tetragonal GaPSe4 [I-4, no. 82], biaxial ε∥ = -2.4%, (001) plane; PET-OMat-S (machine-learned potential); energy relative to the unstrained structure 1.266 meV/atom; direction-averaged in-plane stress σip (positive for tension) -0.312 GPa